{"formula": "Au7AgSn2Sb2", "sg": "C2/m", "case": "Al substituting for Sn, 1 in 8", "xc": "HSE06 hybrid DFT", "density of states N(E) averaged over approximately EF ± 0.4 eV [states/eV per atom]": 0.307}
{"formula": "rock-salt ScS", "sg": "Fm-3m", "case": "Se substituting for S, 1 in 16", "xc": "HSE06 hybrid DFT", "density of states N(E) averaged over approximately EF ± 0.4 eV [states/eV per atom]": 0.444}